First-principles data

## gas-phase (H3C)3Si–OCH3
CCSD(T) at the basis limit results
Si-O bond energy: 5.185 eV
reaction energy ΔE with a single F atom: -1.795 eV
ΔE for the reaction with a CF radical: -3.435 eV

## gas-phase H2FSi–OH
CCSD(T) at the basis limit results
Si-O bond energy: 5.777 eV
reaction energy ΔE with a single F atom: -1.173 eV
ΔE for the reaction with a CF radical: -2.199 eV

## gas-phase F2(HO)Si–OCF3
MP2 (Psi4, basis: jun-cc-pV(Q+d)Z) results
Si-O bond energy: 6.241 eV